Calculated properties

* Ti3W5 (space group C2, no. 5): DFT-HSE06 (remark: doubtful: it includes the strain energy of another functional's geometry) formation energy 0.00 eV per atom
* AgSiP (space group R3m): DFT (LDA) formation energy -0.01 eV per atom
* NbAsP (space group P4/nmm): DFT-HSE06 (remark: doubtful: it includes the strain energy of another functional's geometry) formation energy -0.63 eV per atom
* Zr3S3SeTe2 (space group Cm): DFT-PBEsol (remark: doubtful: it includes the strain energy of another functional's geometry) formation energy -1.21 eV per atom